Calculated properties

Crystal	System	Functional	Remark	C 1s BE (vs. E_vac of the adsorbate-free surface, one-point calibration to experiment) [eV]
dried amorphous SiO2, with strained, exposed Si and 1.4 free OH per nm²	C atom (in CF2; bonded to 2 F, and to O and Si of the surface) of reacted CF2 (inserted into a surface Si-O bond), coverage 0.69 per nm²	PBEsol ΔSCF on r2SCAN+rVV10 geometries	its lab check passed, but had no case like this; one small patch, and a learned potential made the glass; the surface is metastable, as it has a lower form; other products may be lower	296.36